Formula & Symmetry & Case & Theory & Remark & Result & experimental value \\
\hline
TiMnIrGe & F-43m & (110) surface, 6.3 Å film & GGA-PBEsol & - & work function 4.56 eV & - \\
Al3Ga2P5 & C2 & (100)-oriented surface, 12.9 Å film & GGA-PBEsol & - & calculated smallest direct gap 0.983 eV & - \\
Co8Ti & I4/mmm & neutral Ti_Co (next to 10 Co and 2 Ti), 27-atom cell & SOGGA & - & density of states within about 0.4 eV of the Fermi level 1.117 states/eV per atom; spin polarisation near the Fermi level -54.81 %; net spin moment of the cell 28.52 μB; largest spin moment on one atom 1.516 μB & - \\
PbY2Te4 & P-1 & neutral H_i, 35-atom cell, from the pure elements & SCAN+rVV10 & doubtful: it includes the strain energy of another functional's geometry & formation energy 1.33 eV & - \\
Cr4MoNb & F-43m & W_Mo, 1 in 4 & TPSS & doubtful: it includes the strain energy of another functional's geometry & substitution energy -0.14 eV & - \\
Cd2STe & R3m & (11-20)-oriented surface, 8.7 Å film & GGA-PBEsol & - & ionization energy 5.54 eV & - \\
Bi2Mg2Sr & P-1 & Na_Sr, 1 in 5 & DFT-LDA & doubtful: it includes the strain energy of another functional's geometry & substitution energy 1.34 eV & - \\
Ir2Rh & P4/mmm & (101) surface, 10.5 Å film & HSE06 hybrid DFT & doubtful: it includes the strain energy of another functional's geometry & surface energy 2.90 J/m² & - \\
InCuAg2S4 & I-4 & - & HSE06 hybrid DFT & doubtful: it includes the strain energy of another functional's geometry & formation energy -0.20 eV per atom & - \\
Sr3Fe3Si2NbO14 & P321 & Al substituting for Si, 1 in 6 & r²SCAN+rVV10 & not the ground state; doubtful: it includes the strain energy of another functional's geometry & substitution energy 2.14 eV & - \\
PtSe2 & - & Cl substituting for Se in a sheet, 7.14% Cl & GGA-PBEsol & - & calculated widest gap near the Fermi level 1.150 eV; calculated gap between filled and empty levels 0.000 eV & - \\
Zn3AuRhIrZr3 & P3 & In_Ir, 1 in 6 & r2SCAN meta-GGA & - & lattice constant a 7.307 Å; lattice constant c 3.392 Å; mean distance from the doped site to its 9 nearest neighbours 2.883 Å; change in volume per atom 0.913 % & - \\
stishovite (silicon(IV) oxide) & - & Re_Si, 1 in 16 & PET-OMat-S (machine-learned potential) & - & substitution energy 6.01 eV & - \\
InB2P2As & P3m1 & (11-20)-oriented surface, 5.2 Å film & r²SCAN+SOC & - & electron affinity 4.44 eV & - \\
MoNb2Ti4 & P-1 & - & GGA-PBEsol & - & density of states within about 0.2 eV of the Fermi level 1.371 states/eV per atom; shear modulus (Hill average) 34.76 GPa; Young's modulus (Hill average) 96.54 GPa; Poisson's ratio (Hill average) 0.389; longitudinal speed of sound in a polycrystal 5.306 km/s; transverse speed of sound in a polycrystal 2.263 km/s & - \\
Cu2SrO3 & Cmmm & C_O (6-fold site), 16.7% C & r2SCAN meta-GGA & - & lattice constant a 4.017 Å; lattice constant b 11.26 Å; lattice constant c 3.650 Å; mean distance from the doped site to its 2 nearest neighbours 1.809 Å; change in volume per atom 4.313 % & - \\
GaAu & - & slab model of the (10-10) surface, about 10 Å thick & DFT-LDA & - & calculated band gap 0.00 eV & - \\
W4TaN5 & P-6m2 & neutral V_Ta, 40-atom cell, from the pure elements & GGA-PBEsol & - & formation energy 0.72 eV & - \\
dirhodium trioxide(II) & - & (100)-oriented surface, 14.5 Å film & HSE06 hybrid DFT & - & ionization energy 5.54 eV & - \\
Al3Ga4Sb7 & P1 & Zn_Al (site 1 of 2), 1 in 6 & HSE06 hybrid DFT & doubtful & substitution energy 0.71 eV & - \\
InCuAu & I4mm & (100)-oriented surface, 8.5 Å film & BLYP & doubtful & density of states within about 0.2 eV of the Fermi level 0.396 states/eV per atom & - \\
Fe2Te & P-3m1 & - & r²SCAN+rVV10 & - & magnetic moment 1.93 μB per atom & - \\
Ge4Se3Te & Pm & neutral Se_Te, 32-atom cell, from the pure elements & GAM & doubtful: it includes the strain energy of another functional's geometry & formation energy -0.69 eV & - \\
BaSrZnAs2 & Cmc21 & neutral As vacancy (8-fold site), 30-atom cell, from the pure elements & r2SCAN meta-GGA & - & formation energy 3.43 eV & - \\
NiNaSO4F & C2/c & neutral V_F, 32-atom cell & GGA-PBEsol & not the ground state; doubtful & calculated widest gap near the Fermi level 0.691 eV & - \\
AlAu2 & Cmc21 & (010)-oriented surface, 4.4 Å film & HSE06 hybrid DFT & - & calculated band gap 0.00 eV & bulk AlAu2 (phase not stated): band gap = 0 eV (metallic, no gap) \\
AgRh3Ba8 & R-3m & neutral Ag_Rh, 24-atom cell & HSE06 hybrid DFT & - & density of states within about 0.4 eV of the Fermi level 0.538 states/eV per atom & - \\
AlGa4In3As8 & Amm2 & neutral V_In (site 2 of 3), 32-atom cell & GGA-PBEsol & - & mean outward shift of the defect site's first shell of neighbours -0.320 Å; largest shift of a host atom 0.403 Å & - \\
Ni2In3 & P-3m1 & Mn substituting for In (11-fold site), 1 in 18 & r2SCAN meta-GGA & doubtful: the average over energy may be far from the value at the Fermi level itself, and can even change the other way & density of states within about 0.4 eV of the Fermi level 0.351 states/eV per atom & - \\
V2Se3 & P-1 & (100)-oriented surface, 12.3 Å film & HSEsol & not the ground state & largest spin moment on one atom 2.103 μB & - \\
YScCSe & R3m & (11-20) surface, 5.4 Å film & HSE06 hybrid DFT & - & ionization energy 3.93 eV & - \\
GaCaLiN2 & P21/c & P_N (site 2 of 2), 1 in 16 & PET-OMat-S (machine-learned potential) & - & substitution energy 1.30 eV & - \\